Formula & Space group & System & Method & Remark & Cell volume per atom [Å^3/atom] \\
\hline
HfS$_2$ (hafnium disulfide) & P4$_2$/mnm & - & DFT (PBEsol) & doubtful & 22.2 \\
PbAl$_2$ZrO$_6$ & Imm2 & - & DFT (PBE) & - & 10.9 \\
CoPtAl$_2$ & P4/mmm & - & SevenNet-0 (machine-learned potential) & - & 13.1 \\
MnWF$_6$ & R$\bar{3}$ & biaxially strained by +1.6% in the (0001) plane & DFT (PBE) & - & 16.8 \\